First-principles data

At the DFT-r2SCAN level, Rb2Be3Se4 (Ibam) shows a volume per atom of 23 Å³/atom.
At the DFT-HSE06 level, Ba3AsN (C2/m) shows a computed minimum direct band gap of 1.58 eV and a computed electronic band gap E_g with SOC included of 1.55 eV.
According to DFT-r2SCAN, Sr2Pd3In6 (P-62m) has a V_zz at the Sr nucleus of -0.79 ×10²¹ V/m², a η_Q(Sr) of 0.00, an abs(C_Q) for Sr of 5.82 MHz, a highest pure quadrupole resonance frequency of strontium of 0.970 MHz, a V_zz at the Pd nucleus of 4.88 ×10²¹ V/m² and a η_Q(Pd) of 0.12.
At the DFT-r2SCAN level, Lu2Co2Pb (Cmmm) shows a volume per atom of 20 Å³/atom.
According to DFT-r2SCAN, Sc5Ge2Bi2 (Cmce) has a Sc 3d PDOS per atom integrated over occupied states of 1.8, a Sc 3d-band center vs. E_F (occupied states) of -2.10 eV, a Ge 4s PDOS per atom integrated over occupied states of 1.4, a Ge 4s-band center vs. E_F (occupied states) of -8.93 eV, a Ge 4p PDOS per atom integrated over occupied states of 3.4 and a Ge 4p-band center vs. E_F (occupied states) of -2.76 eV.
At the DFT-r2SCAN level, Ca2Ru2Ge2C (C2/m) shows a V_zz at the C nucleus of -3.47 ×10²¹ V/m² and a η_Q(C) of 0.43.
According to DFT-r2SCAN, Am2CrGa6 (Fm-3m) has an Am 6d PDOS per atom integrated over occupied states of 2.3, an Am 6d-band center vs. E_F (occupied states) of -2.93 eV, an Am 5f PDOS per atom integrated over occupied states of 6.6, an Am 5f-band center vs. E_F (occupied states) of -0.69 eV, a Cr 3d PDOS per atom integrated over occupied states of 4.9 and a Cr 3d-band center vs. E_F (occupied states) of -1.95 eV.
At the r²SCAN+rVV10 level, RbCd2InBr6 (C2/c) shows a mean Bader atomic volume of rubidium of 29.0 Å3, a mean Bader atomic volume of cadmium of 19.5 Å3, a mean Bader atomic volume of indium of 29.1 Å3 and a mean Bader atomic volume of bromine of 38.8 Å3.
At the DFT-r2SCAN level, Au2Sb (C2/m) shows an interband imaginary permittivity ε″ at 3 eV of 10 and an interband imaginary permittivity ε″ at 5 eV of 5.7.
According to DFT-r2SCAN, ScNi3Zn2 (P6/mmm) has an abs(C_Q) for Ni of 14.7 MHz, a highest pure quadrupole resonance frequency of nickel of 7.38 MHz, a V_zz at the Zn nucleus of -6.74 ×10²¹ V/m², a η_Q(Zn) of 0.00, an abs(C_Q) for Zn of 19.9 MHz and a highest pure quadrupole resonance frequency of zinc of 5.96 MHz.
According to DFT-r2SCAN, Fe3AlGe (R-3m) has a plasma energy ħω_p of 1.31 eV, a root-mean-square Fermi velocity of 1.78 ×10⁵ m/s, a ρλ of 56.1 ×10⁻¹⁶ Ω m², a lowest free-carrier plasma energy of 1.31 eV, a maximum plasma frequency of 1.32 eV and a figure of merit ρλ along the optimal transport axis of 54.6 ×10⁻¹⁶ Ω m².
According to r²SCAN+rVV10, NbWSeS3 (Pm) has a Nb 4d PDOS per atom integrated over occupied states of 4.1, a W 5d PDOS per atom integrated over occupied states of 4.9, a W 5d-band center vs. E_F (occupied states) of -3.09 eV, a Se 4p PDOS per atom integrated over occupied states of 4.2, a Se 4p-band center vs. E_F (occupied states) of -3.02 eV and a S 3p PDOS per atom integrated over occupied states of 4.3.
At the r²SCAN+U level, Li7W5O16 (P1) shows a mean Bader atomic volume of lithium of 3.0 Å3, a mean Bader atomic volume of tungsten of 9.9 Å3 and a mean Bader atomic volume of oxygen of 13.9 Å3.
At the DFT-r2SCAN level, Sc5Ge3S (P6_3/mcm) shows an unscreened plasma energy of the conduction electrons of 1.74 eV, a ħω of the lowest plasmon of 16.62 eV, a solar absorptance α_s (opaque) of 52 %, a luminous transmittance of a 10 nm thick film of 25 %, a hyperbolic bandwidth of 0.00 eV and an average interband ε₂ between 800 and 2500 nm of 25.
At the DFT-HSE06 level, Ta3MoS6 (P6_322) shows a maximum magnitude of the atomic-sphere moment μ(Mo) of 0.68 Bohr magnetons.
At the DFT-r2SCAN level, Ta3FeRu2 (Cmmm) shows a bulk modulus K of 250 GPa.
According to DFT-r2SCAN, K2UO4 (I4/mmm) has a stiffness matrix element C11 of 171 GPa, a stiffness matrix element C12 of 25.9 GPa, a stiffness matrix element C13 of 33.2 GPa, a stiffness matrix element C33 of 93.7 GPa, a stiffness matrix element C44 of 16.0 GPa and a stiffness matrix element C66 of 32.4 GPa.
At the r²SCAN+rVV10 level, C16H22N4NiO10S2 (P-1) shows a nearest-neighbour N–Ni distance of 2.04 Å.
At the r²SCAN+rVV10 level, C12H10ClNO2Ru (P-1) shows a bulk modulus K of 16 GPa.
According to r²SCAN+rVV10, Rb3Ce3ZrSe8 (R-3m) has a Se 4p PDOS per atom integrated over occupied states of 4.8 and a band center ε_4p − E_VBM of occupied Se states of -2.79 eV.
At the DFT-r2SCAN level, Zr6CBi (R-3) shows a V_zz at the Bi nucleus of 16.5 ×10²¹ V/m², a η_Q(Bi) of 0.00, an abs(C_Q) for Bi of 169 MHz and a highest pure quadrupole resonance frequency of bismuth of 28.1 MHz.
According to r²SCAN+rVV10, C13H8Br2INO (P-1) has a volume per atom of 12 Å³/atom.
At the DFT-r2SCAN level, ZrW2B4 (Immm) shows a ΔH_f of -0.6 eV/atom.
According to DFT-r2SCAN, ThMg3Rh4 (R-3m) has a volume per atom of 17 Å³/atom.
According to r²SCAN+rVV10, Cs2PbI4 (C2/m) has an electron effective mass of 0.57 m_0.
At the r²SCAN shifted to the HSE06 gap level, Na6CrP4 (P6_3mc) shows a refractive index n (λ → ∞) of 3.07, a clamped-ion dielectric permittivity ε(∞) of 9.43, a RI at 589 nm of 2.38, a Δn(λ → ∞) of 0.099, a birefringence Δn at 589 nm of 0.304 and a photon energy hν at the 1 per micron onset of direct absorption of 1.15 eV.
According to DFT-r2SCAN, LiErP4O12 (C2/c) has an energy offset between the first and second valence bands of 0.00 eV.
According to r²SCAN+U, FeV(PO4)2 (P2_1/m) has a modulus of rigidity (G) of 54.0 GPa, a modulus of elasticity in tension of 127 GPa, a lateral contraction ratio ν of 0.17, a mass density of 3.54 g/cm3, an inverse volume compressibility of 62.9 GPa and a universal elastic anisotropy (A_U) of 0.35.
According to DFT-r2SCAN, BaSrPt10 (Pmmm) has a V_zz at the Ba nucleus of 11.0 ×10²¹ V/m², a η_Q(Ba) of 0.00, an abs(C_Q) for Ba of 62.9 MHz, a highest pure quadrupole resonance frequency of barium of 31.4 MHz, a V_zz at the Sr nucleus of 6.86 ×10²¹ V/m² and a η_Q(Sr) of 0.03.
At the DFT-r2SCAN level, BaPt2Ga (P6_3/mmc) shows an interband imaginary permittivity ε″ at 3 eV of 7.8 and an interband imaginary permittivity ε″ at 5 eV of 5.2.
According to DFT-r2SCAN, LaIr2In7 (I4/mmm) has a La 5d PDOS per atom integrated over occupied states of 2.5, a La 5d-band center vs. E_F (occupied states) of -2.20 eV, a La 4f PDOS per atom integrated over occupied states of 0.1, a La 4f-band center vs. E_F (occupied states) of -1.23 eV, an Ir 5d PDOS per atom integrated over occupied states of 8.2 and an Ir 5d-band center vs. E_F (occupied states) of -2.30 eV.
At the r²SCAN+U level, Fe2OF3 (Amm2) shows a ΔH_f of -2.3 eV/atom.